Simulation summary

| Compound | Space group | Case | Functional | Remark | Result |
|---|---|---|---|---|---|
| Nb₃CoIr₂Al₆ | Cmmm, no. 65 | - | r2SCAN meta-GGA | - | E_f -0.63 eV atom⁻¹ |
| Cs₂PbMnBr₆ | P3̄m1, no. 164 | - | r2SCANh | - | maximum site-projected spin moment 4.562 Bohr magnetons |
| Mg₂YAg | F4̄3m, no. 216 | - | DFT (PBEsol) | - | mass per unit volume 4.718 g cm⁻³; mean nearest-neighbour (NN) spacing 3.038 Å; a 7.017 Å; average distance from the Y site to its 8 nearest neighbors 3.038 Å |
| KBiSn2O6 | P4mm | - | r2SCAN meta-GGA | - | lowest optical phonon frequency at Γ (imaginary shown as negative) -53.95 cm^-1 |
| Ta2TiMo3 | P4/mmm | - | DFT (PBEsol) | - | DOS near EF (about ±0.2 eV) 1.080 states/eV per atom; Hill-averaged shear modulus GH 56.14 GPa; Young's modulus (Voigt–Reuss–Hill average) 155.4 GPa; elastic stiffness c11 340.2 GPa; elastic stiffness c12 156.1 GPa; elastic stiffness c13 172.3 GPa |
| Ca2CuS3 | Immm | - | SevenNet-l3i5 (machine-learned potential) | - | E_f -1.36 eV atom⁻¹ |
| titanium(IV) sulfide (TiS₂) | P4₂/mnm, no. 136 | P = 4 GPa | HISS | doubtful | calculated direct gap Eg,dir 0.586 eV |
| NaCl-type indium(II) telluride | - | uniaxially strained by -1% along [111] | WC | - | DOS near EF (about ±0.2 eV) 0.485 states/eV per atom; mean Fermi velocity ⟨vF⟩ 9.665 10⁵ m/s |
| AuInSn2 | P4/mmm | - | rSCAN | - | calculated band gap Eg 0.00 eV |
| WRu₂Ni | P4/mmm, no. 123 | keeping the NbRu₂Ni lattice | r2SCAN meta-GGA | - | lowest optical phonon frequency at Γ (imaginary shown as negative) 89.52 cm^-1 |
| AgCdI₃ | C2/m, no. 12 | - | HSE06+D3(BJ) | without LO-TO splitting | highest phonon wavenumber at q = 0 (without LO–TO splitting) 156 cm^-1 |
| CdSbSe₃ | R3̄, no. 148 | - | MACE-MPA-0+D3(BJ) (machine-learned potential) | - | volume 27.5 Å³ per atom |
| HfTiWSn | P4mm, no. 99 | - | PET-OMat-S (machine-learned potential) | - | volume 18.8 Å³ per atom |
| Au₃SbSe₄ | I4̄2m, no. 121 | - | PET-OMat-S (machine-learned potential) | - | volume 27.9 Å³ per atom |
| ScInAl₂N₄ | C2/m, no. 12 | - | PET-OMat-S (machine-learned potential) | - | bulk elastic modulus 199 GPa |
| Ta4Ni3 | P6/mmm | - | HSE06 hybrid DFT | - | E_f -0.14 eV atom⁻¹ |
| cadmium metaphosphate (CdP₂O₆) | P3̄1m, no. 162 | - | PET-MAD-S 1.6 (machine-learned potential) | without LO-TO splitting | highest phonon wavenumber at q = 0 (without LO–TO splitting) 906 cm^-1 |
| Al₂SnSe | I4̄2d, no. 122 | keeping the Al₂SnTe lattice | r2SCAN meta-GGA | without LO-TO splitting | highest phonon wavenumber at q = 0 (without LO–TO splitting) 313 cm^-1 |
| ScSeF | C2/m, no. 12 | - | MACE-MPA-0+D3(BJ) (machine-learned potential) | without LO-TO splitting | highest phonon wavenumber at q = 0 (without LO–TO splitting) 356 cm^-1 |
| MgScCuP₂ | P3m1, no. 156 | - | r2SCAN meta-GGA | - | volume 17.6 Å³ per atom |
| LiKMoO4 | I-4 | on the lattice of LiAgMoO4 | HSE06 hybrid DFT | - | calculated band gap Eg 6.05 eV |
| K₂TlPO₄ | Imm2, no. 44 | - | HSE06 hybrid DFT | - | calculated band gap Eg 5.06 eV |
| Au₄In₃ | I4/mmm, no. 139 | - | PET-OMat-S (machine-learned potential) | without LO-TO splitting | highest phonon wavenumber at q = 0 (without LO–TO splitting) 171 cm^-1 |
| In₂GeS | R3̄m, no. 166 | keeping the In₂SiS lattice | r2SCAN meta-GGA | - | lowest optical phonon frequency at Γ (imaginary shown as negative) 89.46 cm^-1 |